compound, symmetry, system, method, remark, result
CoPd5Si3, "Amm2, no. 38", -, DFT-r2SCAN, the magnetic order is undecided, largest local moment 1.63 Bohr magnetons; magnetization 0.00 T; absolute value of the spin polarization at E_F 0.00 %; E(lowest non-FM order) − E(FM) -4 meV per magnetic atom
CoPd5Si2, "Pmn21, no. 31", (100) face, DFT-r2SCAN, -, work function φ 4.31 eV
As2Ba2Ni, "C2/m, no. 12", -, DFT-r2SCAN, -, E_form -0.96 eV/atom
AcAs, Fm-3m, -, DFT-r2SCAN, -, r2SCAN electronic dielectric constant 13.86
Fe2LaNaO12Os2Sr2, "P4/mmm, no. 123", -, r2SCAN+U, -, calculated energy band gap 0.61 eV
Zn3CoO4, P3m1, -, r2SCAN+U, -, average volume per atom 11.8 Å³/atom
Tl8BaCaTe6, I4/m, -, r2SCAN+rVV10, -, mass density 8.01 g/cm³; energy relative to competing phases 1 meV per atom; E_coh 3.15 eV/atom
CrHo2O2S4, "P21/m, no. 11", -, r2SCAN+rVV10, -, average volume per atom 18.6 Å³/atom
Cu3Ni3Te, "C2/m, no. 12", -, DFT-r2SCAN, the magnetic order is undecided, net magnetization 0.06 μB/atom
CoN3Sr4, "I4/mmm, no. 139", -, DFT-r2SCAN, -, largest local moment 1.83 Bohr magnetons; magnetization 0.13 T; absolute value of the spin polarization at E_F 1 %; E(lowest non-FM order) − E(FM) 21.1 meV per magnetic atom
Ti4Ru3Cu3, R-3m, -, DFT-r2SCAN, -, mass density 7.83 g/cm³; energy relative to competing phases 217 meV per atom; E_coh 5.26 eV/atom; total density of states (TDOS) at E_F 0.60 per eV per atom
N2ZnZr, "Pna21, no. 33", (100) face, DFT-r2SCAN, -, surface energy σ 1.60 J/m2